BaTiO3 perovskite, Ba site shared with 1 Bi and 1 K per 8 formula units, most stable configuration found, fully relaxed, monoclinic Cm, pseudocubic a ≤ b ≤ c by PBEsol on r²SCAN+rVV10 geometries (remark: not checked against measurements; functionals give different space groups) -> mean Z*aa(Bi) 4.67 e, site-averaged b-axis Born effective charge of bismuth 4.67 e, mean Bi Born charge Z* parallel to the c axis 3.94 e, mean Z*aa(Ti) 6.62 e, site-averaged b-axis Born effective charge of titanium 6.62 e, mean Ti Born charge Z* parallel to the c axis 5.23 e
wurtzite ZnO (space group P63mc), Al on Zn's site next to Cu on Zn's site, charge +1, Cs symmetry, local vibrational mode: the 5th highest of 7, in a phonon gap by r2SCAN -> mode kinetic energy fraction on O at 1.77 Å from the defect's Al 0.33, mode kinetic energy fraction on O at 1.80 Å from the defect's Al 0.20, fractional contribution of the defect's aluminum atom to the kinetic energy of the mode 0.10, fractional contribution to the mode's kinetic energy from the larger contributor of 2 oxygen atoms 1.79 Å from the defect's aluminum 0.08, proportion of the vibrational mode's kinetic energy carried by an O neighbour 1.79 Å away from the Al of the defect (lesser share of 2 such neighbours) 0.07, fraction of the mode's kinetic energy on a nearby Zn atom 0.03
amorphous Ga2O3, O atom (neighbours Ga at 1.86 Å (which has 5 O), Ga at 1.92 Å (6 O), Ga at 1.95 Å (5 O)), defect-free, quenched sample 7, 1 eV broadening, energy scale calibrated to ZnO's measured peak by r²SCAN with half a core hole (remark: such values missed their lab check; a learned potential made the glass) -> O K-edge absorption onset at a cross section of 0.25 Mb 532.60 eV, centre of gravity of the oxygen K-edge X-ray absorption spectrum over 528–548 eV 539.76 eV, E_peak (O K-edge XAS, peak 1 of 4) 535.1 eV, O K-edge absorption peak energy (2nd of 4 peaks) 539.3 eV, hν at O K-edge XAS peak 3 of 4 542.8 eV, O K-edge XANES peak energy (peak 4 of 4) 546.8 eV
aluminum nitride (AlN), strontium dopant on an aluminum site (Sr_Al), charge 0, spin 1/2, about Cs symmetry, nucleus: Al with 4 N at 1.86 to 1.93 Å, 1.93 Å from the atom with the most spin by HSE06 (remark: the isotropic part lacks core polarization) -> a_iso(²⁷Al) -19.5 MHz, ²⁷Al dipolar hyperfine coupling b (A∥ = a_iso + 2b) 0.80 MHz
amorphous indium gallium zinc oxide (In:Ga:Zn = 1:2:1 in atomic ratio) with interstitial fluorine, site where it relaxes to a fluoride ion in charge state -1, d(F–Zn) = 1.97, 2.10 Å, d(F–Ga) = 1.99 Å, EF = E_CBM, μ_F = ½E(F2) by HISS (remark: a learned potential made the glass; not checked against measurements; one site in one model) -> energy required to form the defect in charge state -1 -3.91 eV
aqueous half-reaction [Ru(NH3)3(H2O)4]⁴⁺ + e⁻ ⇌ [Ru(NH3)3(H2O)3]³⁺ + H2O by LC-ωPBE-D3(BJ)/SMD//B3LYP-D4 with no outer waters and a literature proton hydration energy (remark: the same calculation in ωB97M-V/SMD missed its lab check; the method's mean absolute error on like measurements is 0.44 V) -> standard half-cell reduction potential versus SHE 3.23 V
amorphous In-Ga-O with In:Ga = 2:1, In atom (bonded to 6 O; 3.78 Å from the defect) at interstitial H (charge -1; as a hydroxyl; nearest metals Ga at 2.5 Å, In at 2.6 Å, In at 2.7 Å, Ga at 2.8 Å and In at 3.5 Å) by HSE06 on r²SCAN geometries (remark: such values missed their lab check, which had only other elements; a learned potential made the glass; it may ionize in a larger cell; metals trap two of the electrons, and in HSE06 such forms are almost never as stable as charge +1) -> ¹¹⁵In NMR quadrupolar coupling parameter C_Q -168 MHz
hydroxylated m-HfO2(-111) with 2.3 terminal and 2.3 bridging OH groups per nm², band of the symmetric W-F stretch of F bonded to W (one mode per cell) at the reacting site after the step O-H* + WF6 → O-WF5* + HF, cell area 1.3 nm² by PBEsol (remark: such values missed their lab check in r2SCAN+rVV10; other bonds also changed, which the equation doesn't show; the product may have lower forms) -> harmonic normal-mode frequency 700 cm⁻¹
solid Er(C5H4SiMe3)3 (C5H4SiMe3 has SMILES C[Si](C)(C)c1cc[cH-]c1), molecular crystal, space group Pbca, 8 formula units per primitive cell, an ordered model of a disordered crystal by PBE0-D4//rev-vdW-DF2 (remark: the same calculation in rev-vdW-DF2 missed its lab check on differences between like compounds) -> static sublimation energy without vibrational contributions 132.5 kJ mol⁻¹, ΔH_subl at 298 K (est., static energy less 2RT) 127.5 kJ mol⁻¹, D4 contribution to ΔE_sub (static) 154.7 kJ mol⁻¹
hexagonal lanthanum oxide, hafnium dopant on a lanthanum site paired with an oxygen vacancy (Hf_La–V_O), charge -2, spin 3/2, on the O site with 4 La at a mean 2.39 Å, about C3v symmetry, nucleus: O with 1 Hf at 2.02 Å and 3 La at 2.43 to 2.67 Å, 2.67 Å from the atom with the most spin, mean of 3 alike by HSE06 (remark: the ground state is unsure) -> ¹⁷O A_iso -1.77 MHz, ¹⁷O dipolar hyperfine coupling T (A∥ = a_iso + 2T) -1.16 MHz, ¹⁷O quadrupolar coupling constant CQ -1.45 MHz, EFG asymmetry (Vxx − Vyy)/Vzz 0.52, site spin magnetisation (Voronoi-cell integration) 0.107 electrons, Ns↑ − Ns↓ in the atom's PAW sphere 0.001 electrons
reaction Al(CH3)3* → Al(CH3)2* + CH3* on Ru(10-15) precovered with 2.4 Me-amd per nm², 1.69 nm² cell, Me-amd: N,N'-dimethylacetamidinate by harmonic transition-state theory on optB88-vdW//rev-vdW-DF2 (remark: the same calculation in rev-vdW-DF2 missed its lab check on clean surfaces' barriers; the barrier may be far too high, as the path may not begin at the reactant's lowest pose; any barrier to entering the layer is left out; may be too fast, as any rise to the separated fragments isn't counted) -> log10 of the reactive uptake coefficient at 300 °C, excluding site blocking by the layer 0.0
wurtzite GaN (space group P63mc), Ca on Ga's site next to F on N's site, charge 0, spin 1/2, about C1 symmetry, nucleus: N with 4 Ga at 1.95 to 1.96 Å, 1.96 Å from the atom with the most spin by r²SCAN on HSE06 geometries (remark: this charge is never the stable one) -> ¹⁴N nuclear quadrupole coupling constant 0.09 MHz, site spin magnetisation (Voronoi-cell integration) 0.048 electrons
O vacancy near the interface of m-HfO2(001) on a-SiO2, 0.8 Å into the monoclinic HfO2 from interface 2, total charge 0, reaction: among the atoms of the O vacancy + H2, a step that forms Hf-H by r2SCAN (remark: one path at one site in one model; the start was held apart, and is no minimum; not checked against measurements) -> reaction energy (negative = exothermic) -1.68 eV
layered hexagonal (held flat) ZnO with Zr on 4.17% of the cation sites and compensating vacancies on 4.17% of the cation sites, stress-free, one quasi-random Zn44Zr2O48 cell by r²SCAN+rVV10 (remark: the same calculation in HSE06 missed its lab check) -> calculated bandgap energy (counting any defect levels) 1.33 eV
β-silicon nitride (space group P6_3/m), boron dopant on a silicon site paired with a hafnium dopant on a silicon site (B_Si–Hf_Si), q = 0, S = 1/2, approximate Cs symmetry by r²SCAN on HSE06 geometries -> net spin magnetization summed over all B sites -0.01 electrons, net spin magnetization summed over all Hf sites -0.01 electrons, net spin magnetization summed over all N sites 1.02 electrons, net spin magnetization summed over all Si sites 0.01 electrons
a-In–Ga–Zn–O with cation ratio In:Ga:Zn = 3:1:2, O atom (bonded to 1 In, 1 Ga and 1 Zn; 3.43 Å from the defect) at an O vacancy with one H 4.4 Å away (charge -1; as H on metal; the missing O was bonded to 3 In; the metals nearest to the vacant site are In at 1.5 Å, In at 2.2 Å, Ga at 2.5 Å, In at 2.7 Å and In at 3.5 Å) by r2SCAN (remark: not checked against measurements; a learned potential made the glass; it may ionize in a larger cell; metals trap two of the electrons, and in HSE06 such forms are almost never as stable as charge +1; includes a lasting rearrangement of the glass; without the cell's charged background, about 0.2 eV higher per unit of positive charge; with the core hole its sign may differ) -> initial-state O 1s binding energy relative to the average for oxygen in the defect-free film 0.03 eV, initial-state chemical shift of the O 1s XPS binding energy from the same atom's defect-free value 0.18 eV
F-43m BP with [Se_P] = 1.3×10²¹ cm⁻³ (3.12% of P sites), periodic dopants in the neutral charge state, lattice vectors of the r2SCAN-relaxed undoped host, spin-orbit effects omitted by HSE06 on r²SCAN geometries (remark: not checked against measurements) -> Fermi-surface band velocity as a fraction of the undoped band's, corrected for folding by the dopant superlattice 0.96, Fermi-surface spectral weight of the unfolded band 85 %, projection of the band onto Se atoms at the Fermi surface 4.9 %, percentage contribution of the replaced atom to the undoped band at the Fermi level 1.9 %
a-In–Ga–Zn–O with cation ratio In:Ga:Zn = 1:3:2, Ga atom (bonded to 4 O; 3.66 Å from the defect) at an O vacancy (charge +2; the missing O was bonded to 2 Ga and 1 Zn; nearest metals Ga at 1.9 Å, Zn at 2.6 Å, Ga at 2.6 Å, Ga at 3.3 Å and Zn at 3.4 Å) by r2SCAN (remark: not checked against measurements; a learned potential made the glass; without the cell's charged background, about 0.2 eV higher per unit of positive charge; with the core hole its sign may differ) -> initial-state Ga 1s binding energy relative to the average for gallium in the defect-free film 0.30 eV, initial-state chemical shift of the Ga 1s XPS binding energy from the same atom's defect-free value 0.08 eV
reaction CoH(tmeda)Cl* + H* → Co(tmeda)Cl* + H2* on Co(0001), tmeda: tetramethylethylenediamine by rev-vdW-DF2 (remark: this method puts whole depositions too far uphill; a pose with a barely broken bond is lower) -> reaction energy with each species adsorbed separately 0.90 eV
Fe monomer at an A step (square microfacet) on Rh(111) by PBEsol (remark: the same calculation in r2SCAN+rVV10 missed its lab check on barriers) -> diffusion barrier for hops on the terrace above the step 0.215 eV, Ed for hopping along the lower side of the step edge 0.639 eV, activation energy for hopping down over the step edge, starting at the upper edge 0.599 eV, saddle-point energy for hopping down the step relative to the terrace-diffusion saddle point 0.550 eV, activation energy for step descent via the exchange mechanism, starting at the upper edge 0.488 eV, Ehrlich–Schwöbel barrier via atomic exchange (saddle-point energy at the step minus that on the terrace) 0.439 eV
amorphous Ga-Zn-O with Ga:Zn = 1:2, O atom (bonded to 1 Ga and 3 Zn; 2.98 Å from the defect) at an O vacancy (charge 0; the missing O was bonded to 1 Ga and 3 Zn; nearest metals Zn at 1.7 Å, Zn at 1.8 Å, Zn at 1.9 Å, Ga at 3.0 Å and Zn at 3.2 Å) by r2SCAN (remark: not checked against measurements; a learned potential made the glass; includes a lasting rearrangement of the glass; with the core hole its sign may differ) -> initial-state O 1s binding energy relative to the average for oxygen in the defect-free film 0.09 eV, initial-state chemical shift of the O 1s XPS binding energy from the same atom's defect-free value -0.09 eV
additional O atom in a-Ni55W45, in one cell, at the most stable site, with nearby atoms W 2.07, W 2.07, Ni 2.09, W 2.09, W 2.23 Å away by r2SCAN (remark: a most stable site has a host atom moved to another place, and a lower one may have been missed; a learned potential made the glass) -> AIM charge of O -1.23 e, approximate partial molar volume of oxygen (per atom) 5.2 Å³, max. host atom displacement (Ni moves most) 3.25 Å
tungsten mononitride (WN) (space group Pm-3m), Bi in solid solution, chemical potentials bounded by the elemental phases or spontaneous vacancy formation, competing compounds not considered by PBEsol on r²SCAN geometries (remark: not checked against measurements; this route is in doubt) -> equilibrium activation energy for diffusion by the interstitial mechanism, relative to its most stable site (W-rich limit) 4.59 eV, equilibrium activation energy for diffusion by the interstitial mechanism, relative to its most stable site (N-rich limit) 5.68 eV
a-In–Ga–Zn–O with cation ratio In:Ga:Zn = 2:1:1, Zn atom (bonded to 4 O; to 5 O without the defect; 2.14 Å from the defect) at an O vacancy (charge 0; the missing O was bonded to 3 In and 1 Zn; nearest metals In at 1.8 Å, Zn at 2.1 Å, In at 2.3 Å, In at 2.3 Å and Ga at 3.3 Å) by r2SCAN (remark: such values missed their lab check; a learned potential made the glass) -> ⁶⁷Zn quadrupolar coupling constant C_Q 42.2 MHz, electric-field-gradient (EFG) asymmetry η 0.07
bixbyite In2O3 (space group Ia-3), Hf on In's site next to interstitial F, charge 0, on the In site with 6 O at 2.13 to 2.23 Å by r2SCAN -> QTAIM charge of a single O atom 5.8 Å away from the defect centre -1.29 e
pristine (111) facet of Ir, ordered monolayer of the amine C8H19N (R-NH2 → RNH2*, R = octyl) by r²SCAN+rVV10 on rev-vdW-DF2 geometries (remark: this kind of calculation missed its lab check) -> grafting density giving the lowest per-molecule energy (of 3.93, 4.49 and 5.24) 3.93 molecules/nm²
a 3-atom Zn cluster on TiN(111), with a full layer of O in the places of the next N, lowest form found, unreacted with the surface by r²SCAN+rVV10 (remark: this method missed its lab check; an idealized termination; the flat form isn't level) -> energy released per atom when isolated adatoms aggregate into the cluster (positive if exothermic) 0.79 eV, detachment energy of one atom to an isolated adatom 1.22 eV, E_form per atom (vs. bulk metal) 0.74 eV, mean adsorption energy per atom relative to free atoms (positive = exothermic) 0.95 eV
(101)-oriented alpha-cristobalite SiO2 with 4.9 Q3 Si-OH surface sites per nm², band of the O-H stretch of hydrogen-bonded OH bonded to Si (the lower in wavenumber of 2 such; one mode per cell) at the reacting site after the step O-H* + SiMe3(OMe) → O-SiMe2(OMe)* + CH4, cell area 1.6 nm² by r²SCAN+rVV10 (remark: the product may have lower forms) -> bond length averaged over the stretching bonds 0.980 Å, longitudinal interatomic force constant (Cartesian IFC) of the bond 40.8 eV/Å², HB length (H...O) 1.79 Å
silicon (Si), gold on a lattice site paired with chromium at an interstitial site (Au_Si–Cr_i), charge +1, spin 1, about C3v symmetry, nucleus: Si with 3 Si at 2.35 to 2.40 Å, 1 Au at 2.49 Å and 1 Cr at 2.72 Å, 2.72 Å from the atom with the most spin, mean of 3 alike by HSE06 (remark: may be spin-contaminated; the isotropic part lacks core polarization) -> smallest-magnitude principal value of the ²⁹Si hyperfine tensor 44.9 MHz, median-magnitude eigenvalue of A(²⁹Si) 47.0 MHz, ²⁹Si HF tensor principal value Aii (largest in magnitude) 83.9 MHz
rutile germanium dioxide (space group P4_2/mnm), scandium dopant on a germanium site (Sc_Ge), overall spin moment 1 μB when the defect charge is 0, 0 μB when it is -1 by HSE06 (remark: such energies were too low in their lab check) -> photon energy of vertical emission on electron capture at charge 0, if radiative 2.23 eV, Franck-Condon photoionization energy for hole release from charge 0 1.54 eV
Al–Br bond scission in adsorbed Al(N(CH3)2)Br on Al-terminated D023-ZrAl3(110), giving Al(N(CH3)2)* + Br* by optB88-vdW//rev-vdW-DF2 (remark: the same calculation in rev-vdW-DF2 missed its lab check) -> ETS − EIS, with the adsorbed reactant as initial state 0.53 eV
bare ZrN(100), ordered monolayer of the amine C12H27N (R-NH2 → RNH2*, R = dodecyl), 3.18 molecules per nm², 1 per cell by rev-vdW-DF2 (remark: not checked against measurements) -> reaction energy per molecule relative to the uncoated surface and gas-phase molecules (negative = favorable) -1.93 eV, SAM formation energy per area vs the unfunctionalized surface and gas-phase precursor (favorable when negative) -6.1 eV/nm², bare-substrate work function 2.73 eV